DFT results

We ran GLLB-SC on ordered In0.5Al0.5P0.25As0.75 (space group No. 8) (uniaxial strain ε = -1.6% along [010]) and found that its theoretical band gap is 1.69 eV.